Ti6MoPd (space group I4/mmm) by r²SCAN → Fermi-level DOS projected onto Ti 3d orbitals (per eV per Ti atom) 1.10, Fermi-level DOS projected onto Mo 4d orbitals (per eV per Mo atom) 0.60, Fermi-level DOS projected onto Pd 4d orbitals (per eV per Pd atom) 0.25
palladium(IV) fluoride (space group P2_12_12_1) by HSE06 → theoretical band-gap energy 2.77 eV
MoCrIr6 (space group P4/mmm) by r²SCAN → molybdenum 4d occupation number per atom 5.1, centre of gravity of the occupied Mo 4d states with respect to the Fermi energy -3.69 eV, chromium 3d occupation number per atom 4.9, centre of gravity of the occupied Cr 3d states with respect to the Fermi energy -2.41 eV, iridium 5d occupation number per atom 7.8, centre of gravity of the occupied Ir 5d states with respect to the Fermi energy -3.74 eV
Zr4N5 (space group C2/m) by r²SCAN → reflectance at 450 nm 29 %, reflectance at 550 nm 18 %, reflectance at 633 nm 26 %, reflectance at 650 nm 31 %
ScHfAu6 (space group Pmm2) by r²SCAN → ε′(633 nm) 0.02, absorptive part ε2 of the complex permittivity for 633 nm light 15
Zr4PdCu3 (space group Cm) by r²SCAN → principal component of the electric field gradient at the palladium site 10.5 ×10²¹ V/m², Pd-site field-gradient asymmetry parameter 0.10, unsigned quadrupole coupling constant (QCC) of Pd 167 MHz, highest ν_NQR(Pd) 50.0 MHz
Y2AuGe2 (space group C2/m) by r²SCAN → minimum Au–Ge interatomic distance 2.59 angstrom, smallest germanium–germanium separation d_min 2.59 angstrom, minimum Y–Ge interatomic distance 2.98 angstrom
Zr2BiSb (space group P6_3/mmc) by r2SCAN+rVV10 → Fermi-level DOS projected onto Zr 4d orbitals (per eV per Zr atom) 0.66, Fermi-level DOS projected onto Bi 6s orbitals (per eV per Bi atom) 0.004, Fermi-level DOS projected onto Bi 6p orbitals (per eV per Bi atom) 0.044, Fermi-level DOS projected onto Sb 5s orbitals (per eV per Sb atom) 0.001, Fermi-level DOS projected onto Sb 5p orbitals (per eV per Sb atom) 0.030